Compound & System & Theory & Remark & Result \\
\hline
m-HfO2 & C on the O site paired with an O vacancy defect, charge +1, spin 1/2, on the O site with 4 Hf at a mean 2.20 Å and the O site with 3 Hf at a mean 2.08 Å, about C1 symmetry, nucleus: Hf with 6 O at 2.05 to 2.28 Å and 1 C at 2.37 Å, 2.37 Å from the atom with the most spin & HSE06 & this charge is never the stable one & spin density integrated over the atom's Voronoi cell 0.027 electrons; site-projected net spin of s character (PAW sphere) 0.001 electrons; net p-electron spin within the atom's projector augmented-wave sphere 0.003 electrons; d contribution to the site's PAW-sphere spin magnetisation 0.018 electrons \\
amorphous In-Ga-Zn oxide (In:Ga:Zn = 4:2:3) & O atom (bonded to 3 In at 2.09 to 2.15 Å) (the higher in coupling of 2 such), defect-free, quenched sample 3 & r²SCAN & such values missed their lab check; a learned potential made the glass & ¹⁷O C_Q 5.49 MHz; EFG tensor asymmetry 0.23 \\